[GGA-PBEsol] trigonal Nb3W2Mo4 (space group P-3m1): shear modulus (Hill average) = 111.8 GPa, Young's modulus (Hill average) = 293.2 GPa, elastic constant C11 = 405.5 GPa, elastic constant C12 = 174.4 GPa, elastic constant C13 = 202.4 GPa, elastic constant C33 = 361.6 GPa
[PET-OMAD-S (machine-learned potential)] rhombohedral ScInS2 (space group R-3m): shear modulus (Hill average) = 29.18 GPa, Young's modulus (Hill average) = 73.78 GPa, elastic constant C11 = 93.75 GPa, elastic constant C12 = 24.37 GPa, elastic constant C13 = 32.56 GPa, elastic constant C33 = 104.8 GPa
[SevenNet-l3i5 (machine-learned potential)] triclinic ordered Ni2AlSi2.5Ge0.5 (space group P1): shear modulus (Hill average) = 42.75 GPa, Young's modulus (Hill average) = 116.7 GPa, highest zone-centre vibration of the computed cell = 375.5 cm⁻¹, energy of mixing from Ni2AlGe3 and Ni2AlSi3 in the C2221 structure = 0.063 meV/atom, Poisson's ratio (Hill average) = 0.365, longitudinal speed of sound in a polycrystal = 6.240 km/s
[MACE-MPA-0 (machine-learned potential)] trigonal SrAg2SeTe (space group P3m1): shear modulus (Hill average) = 12.10 GPa, Young's modulus (Hill average) = 33.04 GPa, elastic constant C11 = 65.65 GPa, elastic constant C12 = 31.83 GPa, elastic constant C13 = 26.49 GPa, elastic constant C33 = 66.29 GPa
[GGA-PBEsol] orthorhombic Ca2SiTe3Se (space group Amm2): shear modulus (Hill average) = 17.64 GPa, Young's modulus (Hill average) = 44.64 GPa, Poisson's ratio (Hill average) = 0.266, longitudinal speed of sound in a polycrystal = 3.585 km/s, transverse speed of sound in a polycrystal = 2.026 km/s, elastic Debye temperature = 212.5 K
[MACE-MPA-0 (machine-learned potential)] tetragonal V5Mo4 (space group I4/mmm): shear modulus (Hill average) = 66.10 GPa, Young's modulus (Hill average) = 182.0 GPa, elastic constant C11 = 412.1 GPa, elastic constant C12 = 164.9 GPa, elastic constant C13 = 160.4 GPa, elastic constant C33 = 414.2 GPa
[PET-MAD-S 1.6 (machine-learned potential)] Ga7P3As2Sb2 (space group Cm): shear modulus (Hill average) = 41.56 GPa, Young's modulus (Hill average) = 102.4 GPa, Poisson's ratio (Hill average) = 0.232, Vickers hardness (empirical estimate) = 6.276 GPa
[GGA-PBEsol] rhombohedral In6AlN7 (space group R3m): shear modulus (Hill average) = 55.83 GPa, Young's modulus (Hill average) = 148.1 GPa, elastic constant C11 = 231.0 GPa, elastic constant C12 = 101.4 GPa, elastic constant C13 = 86.18 GPa
[rVV10] GeGaSbSe (space group P3m1) (remark: doubtful: it relaxed to a cell whose proportions differ from the given one's by over 8%): shear modulus (Hill average) = 18.34 GPa, Young's modulus (Hill average) = 46.34 GPa, elastic constant C11 = 79.76 GPa, elastic constant C12 = 20.97 GPa, elastic constant C13 = 21.88 GPa
[PET-MAD-S 1.6 (machine-learned potential)] monoclinic Ba2Cu2BiS5 (space group C2/m): shear modulus (Hill average) = 25.56 GPa, Young's modulus (Hill average) = 65.77 GPa, Poisson's ratio (Hill average) = 0.287, longitudinal speed of sound in a polycrystal = 3.976 km/s, transverse speed of sound in a polycrystal = 2.174 km/s, elastic Debye temperature = 251.4 K
[SevenNet-l3i5+D3(BJ) (machine-learned potential)] orthorhombic Ga2Te5 (space group Cmc21): shear modulus (Hill average) = 10.61 GPa, Young's modulus (Hill average) = 27.70 GPa, Poisson's ratio (Hill average) = 0.305
[HSE06] MgGeSbAs (space group I212121): shear modulus (Hill average) = 25.25 GPa, Young's modulus (Hill average) = 65.08 GPa, Poisson's ratio (Hill average) = 0.289, longitudinal speed of sound in a polycrystal = 4.399 km/s, transverse speed of sound in a polycrystal = 2.398 km/s, elastic Debye temperature = 263.0 K
[PET-OMat-S (machine-learned potential)] orthorhombic Ta4NbGe (space group Amm2): shear modulus (Hill average) = 51.56 GPa, Young's modulus (Hill average) = 141.0 GPa, highest zone-centre vibration of the computed cell = 210.5 cm⁻¹, energy of mixing from Nb5Ge and Ta5Ge in the Cmmm structure = 1.736 meV/atom, Poisson's ratio (Hill average) = 0.368, longitudinal speed of sound in a polycrystal = 4.214 km/s
[MACE-MPA-0 (machine-learned potential)] tetragonal Ba2SrMg (space group P4mm): shear modulus (Hill average) = 8.68 GPa, Young's modulus (Hill average) = 21.37 GPa, elastic constant C11 = 24.46 GPa, elastic constant C12 = 7.13 GPa, elastic constant C13 = 9.52 GPa, elastic constant C33 = 18.36 GPa
[HSE06] monoclinic Li2CdSiTe3Se (space group Cm): shear modulus (Hill average) = 13.88 GPa, Young's modulus (Hill average) = 36.22 GPa, energy of mixing from Li2CdSiSe4 and Li2CdSiTe4 in the I-42m structure = 5.699 meV/atom, Poisson's ratio (Hill average) = 0.305, longitudinal speed of sound in a polycrystal = 3.330 km/s, transverse speed of sound in a polycrystal = 1.764 km/s
[EAM (force field)] Ti2PdPt (space group C2/m): shear modulus (Hill average) = 34.88 GPa, Young's modulus (Hill average) = 97.19 GPa, highest zone-centre vibration of the computed cell = 280.1 cm⁻¹, energy of mixing from TiPt and TiPd in the Pmma structure = 15.00 meV/atom, Poisson's ratio (Hill average) = 0.393, longitudinal speed of sound in a polycrystal = 4.438 km/s
[PET-MAD-S 1.6 (machine-learned potential)] triclinic Rb2In2PoTe (space group P-1): shear modulus (Hill average) = 11.97 GPa, Young's modulus (Hill average) = 29.90 GPa, highest zone-centre vibration of the computed cell = 164.3 cm⁻¹, energy of mixing from RbInPo and RbInTe in the Cmcm structure = -2.253 meV/atom, Poisson's ratio (Hill average) = 0.249, longitudinal speed of sound in a polycrystal = 2.666 km/s
[MACE-MPA-0 (machine-learned potential)] NbRuCo (space group P63/mmc): shear modulus (Hill average) = 113.0 GPa, Young's modulus (Hill average) = 296.8 GPa, elastic constant C11 = 463.3 GPa, elastic constant C12 = 222.6 GPa, elastic constant C13 = 157.4 GPa, elastic constant C33 = 393.5 GPa
[GGA-PBEsol] rhombohedral SnSi6C7 (space group R3): shear modulus (Hill average) = 166.1 GPa, Young's modulus (Hill average) = 393.2 GPa, elastic constant C11 = 459.1 GPa, elastic constant C12 = 96.92 GPa
[SevenNet-0 (machine-learned potential)] orthorhombic Ga5Ge (space group Cmmm): shear modulus (Hill average) = 2.34 GPa, Young's modulus (Hill average) = 6.90 GPa, Poisson's ratio (Hill average) = 0.476, longitudinal speed of sound in a polycrystal = 2.905 km/s, transverse speed of sound in a polycrystal = 0.621 km/s, elastic Debye temperature = 78.86 K
[PET-OMat-S (machine-learned potential)] BaSrIrGa (space group Cm): shear modulus (Hill average) = 12.68 GPa, Young's modulus (Hill average) = 33.68 GPa, Poisson's ratio (Hill average) = 0.328, longitudinal speed of sound in a polycrystal = 2.914 km/s, transverse speed of sound in a polycrystal = 1.474 km/s, elastic Debye temperature = 150.9 K
[MACE-MPA-0 (machine-learned potential)] monoclinic ordered Hf1.5Zr2.5CN (space group C2): shear modulus (Hill average) = 78.21 GPa, Young's modulus (Hill average) = 200.0 GPa, highest zone-centre vibration of the computed cell = 510.2 cm⁻¹, energy of mixing from Zr4CN and Hf4CN in the I-4m2 structure = -2.577 meV/atom, Poisson's ratio (Hill average) = 0.279, longitudinal speed of sound in a polycrystal = 5.387 km/s
[MACE-MPA-0 (machine-learned potential)] orthorhombic Mg2CoRhSi (space group Pmc21): shear modulus (Hill average) = 40.30 GPa, Young's modulus (Hill average) = 107.2 GPa, highest zone-centre vibration of the computed cell = 356.4 cm⁻¹, energy of mixing from Mg2Co2Si and Mg2Rh2Si in the P4/mbm structure = -8.683 meV/atom, Poisson's ratio (Hill average) = 0.330, longitudinal speed of sound in a polycrystal = 5.510 km/s
[SevenNet-l3i5 (machine-learned potential)] CuHfP2 (space group P4/nmm): shear modulus (Hill average) = 33.74 GPa, Young's modulus (Hill average) = 94.64 GPa, elastic constant C11 = 229.4 GPa, elastic constant C12 = 129.4 GPa, elastic constant C13 = 127.0 GPa, elastic constant C33 = 229.3 GPa